Simulation summary

Formula	System	Method	Remark	Result
InGaZnO4 in the amorphous phase	O atom (bonded to 1 In, 1 Ga and 2 Zn; to 1 In, 1 Ga and 1 Zn without the defect; 3.53 Å from the defect) at an O vacancy (charge 0; the missing O was bonded to 2 In and 1 Ga; nearest metals In at 1.9 Å, In at 1.9 Å, Ga at 3.0 Å, In at 3.1 Å and Ga at 3.5 Å)	r²SCAN	such values missed their lab check; a learned potential made the glass	NQCC C_Q for ¹⁷O 3.56 MHz; EFG asymmetry parameter η 0.23
the gas-phase dissociation Rh(PF3)4 → Rh(PF3)3 + PF3	-	ωB97M-V//ωB97X-D3(BJ)	not checked against measurements	BDE(0 K) 1.22 eV
Si(111) with one H on each top Si atom	etch step (*Si)GeCl3 + H(g) → *Si• + GeHCl3(g) (H• breaking the last Ge-Si back bond, from the Ge side), lateral cell area of 1.15 nm²	HSE06-D3(BJ)//r2SCAN+rVV10 with a CCSD(T) cluster correction	not checked against measurements	adsorption energy before reaction (negative if bound) 0.00 eV; reaction energy from the separated reactants to the separated products -0.39 eV
polar orthorhombic (Pca21) ZrO2 with Ce on 6.25% of the cation sites, with the dopants filling adjacent cation planes in turn, normal to the polar phase's c axis	stress-free, Zr30Ce2O64 cell	LDA	-	lattice parameter a 5.229 Å; b-axis lattice constant 5.045 Å; unit-cell parameter c 5.058 Å